AlAs₃Ga₂ [I4̄m2, no. 119] by GFN1-xTB (tight binding) -> volume 23 Å³/atom
RuPt [R-3m], +1% biaxial strain in the (0001) plane, other dimensions held by r²SCAN -> lowest optical phonon at the zone centre (negative if imaginary) 114.3 cm⁻¹
AgNaSe [P4/nmm, no. 129] by MACE-MPA-0 (machine-learned potential) -> shear modulus (Hill average) 14.81 GPa, Young's modulus (Hill average) 38.53 GPa, elastic constant C11 61.45 GPa, elastic constant C12 10.74 GPa, elastic constant C13 23.37 GPa, elastic constant C33 52.27 GPa
B₂GaP₃ [Cmc2₁, no. 36] by GGA-PBE -> longest distance from B to its first shell of neighbours 2.101 Å
S₉SeSn₅, freestanding sheet, biaxial strain ε∥ = +3% by GGA-PBE -> theoretical smallest direct gap 1.306 eV
MoO₁₂W₃ [Pmm2, no. 25], +2.4% uniaxial deformation along [010], cell otherwise fixed by GGA-PBE -> energy relative to the unstrained cell 7.604 meV/atom, uniaxial stress, positive in tension 7.400 GPa
Cd₂HgMgTe₄ [Cm, no. 8] by GGA-PBE -> bulk modulus 38 GPa
Cu₇In₄Ni [P3̄m1, no. 164], at 16 GPa by r²SCAN -> lattice constant a 4.178 Å, lattice constant c 10.46 Å, density 10.12 g/cm³, mean distance to the nearest neighbour 2.542 Å, shortest distance from Cu to its first shell of neighbours 2.513 Å, longest distance from Cu to its first shell of neighbours 2.982 Å